Computed values

polar orthorhombic ZrO$_2$ (space group Pca2_1) with 9.38% of the cations replaced by Ga and 9.38% by V, stress-free, one Zr$_{26}$Ga$_3$V$_3$O$_{64}$ SQS, monodomain, 1 = long axis, 3 = polarization direction with fluorite as the nonpolar reference / r2SCAN+rVV10 (remark: not checked against measurements; the polar phase is strongly distorted) / e33: -1.07 C/m² / e31: -2.48 C/m² / e32: -1.99 C/m² / e15: -0.46 C/m² / e24: 0.88 C/m²